DFT results

rhombohedral BiSn2Au (space group R3m)
functional: r2SCAN+rVV10
spectral width of the indefinite-permittivity range: 0.00 eV
average interband ε₂ between 800 and 2500 nm: 61

rhombohedral SnAuMg4 (space group R-3m)
functional: r2SCAN meta-GGA
spectral width of the indefinite-permittivity range: 0.00 eV
average interband ε₂ between 800 and 2500 nm: 34

tetragonal GaPt4La2Si3 (space group P-4m2)
functional: r2SCAN meta-GGA
spectral width of the indefinite-permittivity range: 0.00 eV
average interband ε₂ between 800 and 2500 nm: 34

orthorhombic Zr3Hf2Sc3 (space group Immm)
functional: r2SCAN meta-GGA
spectral width of the indefinite-permittivity range: 0.00 eV
average interband ε₂ between 800 and 2500 nm: 44

tetragonal Ga4AgPt3Ba2 (space group P-4m2)
functional: r2SCAN meta-GGA
spectral width of the indefinite-permittivity range: 0.00 eV
average interband ε₂ between 800 and 2500 nm: 39

Co7Mo6 μ phase
functional: r2SCAN meta-GGA
spectral width of the indefinite-permittivity range: 0.00 eV
average interband ε₂ between 800 and 2500 nm: 81

rhombohedral In2Ni7Ca3 (space group R-3m)
functional: r2SCAN meta-GGA
spectral width of the indefinite-permittivity range: 0.00 eV
average interband ε₂ between 800 and 2500 nm: 43

monoclinic Ti5MgN6 (space group C2/m)
functional: r2SCAN meta-GGA
spectral width of the indefinite-permittivity range: 0.00 eV
average interband ε₂ between 800 and 2500 nm: 27

Sr2Rh5Sn4 (space group Fmmm)
functional: r2SCAN meta-GGA
spectral width of the indefinite-permittivity range: 0.00 eV
average interband ε₂ between 800 and 2500 nm: 33

tetragonal Zn5AgCu (space group P4/mmm)
functional: r2SCAN meta-GGA
spectral width of the indefinite-permittivity range: 0.00 eV
average interband ε₂ between 800 and 2500 nm: 17

monoclinic Au3AgPt (space group C2/c)
functional: r2SCAN meta-GGA
spectral width of the indefinite-permittivity range: 0.00 eV
average interband ε₂ between 800 and 2500 nm: 25

monoclinic In3AgLa (space group C2/m)
functional: r2SCAN meta-GGA
spectral width of the indefinite-permittivity range: 0.00 eV
average interband ε₂ between 800 and 2500 nm: 50

tetragonal AlGaAu2Ba (space group P4/nmm)
functional: r2SCAN meta-GGA
spectral width of the indefinite-permittivity range: 0.00 eV
average interband ε₂ between 800 and 2500 nm: 44

orthorhombic Au6HfY (space group Pmm2)
functional: r2SCAN meta-GGA
spectral width of the indefinite-permittivity range: 0.00 eV
average interband ε₂ between 800 and 2500 nm: 39

tetragonal In2PtPdBa (space group P4/nmm)
functional: r2SCAN meta-GGA
spectral width of the indefinite-permittivity range: 0.00 eV
average interband ε₂ between 800 and 2500 nm: 33

tetragonal CoCaSi (space group P4/nmm)
functional: r2SCAN+rVV10
spectral width of the indefinite-permittivity range: 0.00 eV
average interband ε₂ between 800 and 2500 nm: 19

hexagonal Al5InSr5 (space group P-6m2)
functional: r2SCAN meta-GGA
spectral width of the indefinite-permittivity range: 0.00 eV
average interband ε₂ between 800 and 2500 nm: 30

tetragonal Sn2Au2Sr (space group P4/nmm)
functional: r2SCAN meta-GGA
spectral width of the indefinite-permittivity range: 0.00 eV
average interband ε₂ between 800 and 2500 nm: 29

orthorhombic In6Mg6Sr (space group Immm)
functional: r2SCAN meta-GGA
spectral width of the indefinite-permittivity range: 0.00 eV
average interband ε₂ between 800 and 2500 nm: 65

CaNi3ZnC (space group P6/mmm)
functional: r2SCAN meta-GGA
spectral width of the indefinite-permittivity range: 0.00 eV
average interband ε₂ between 800 and 2500 nm: 34

orthorhombic Sn2Pt3 (space group Cmcm)
functional: r2SCAN meta-GGA
spectral width of the indefinite-permittivity range: 0.00 eV
average interband ε₂ between 800 and 2500 nm: 24

InZrS2 (space group R3m)
functional: r2SCAN meta-GGA
spectral width of the indefinite-permittivity range: 0.37 eV
average interband ε₂ between 800 and 2500 nm: 16

CoZn4 (space group I4/m)
functional: r2SCAN meta-GGA
spectral width of the indefinite-permittivity range: 0.00 eV
average interband ε₂ between 800 and 2500 nm: 31

rhombohedral Rh3FeLi2O8 (space group R-3m)
functional: r2SCAN+U
spectral width of the indefinite-permittivity range: 0.00 eV
average interband ε₂ between 800 and 2500 nm: 4.5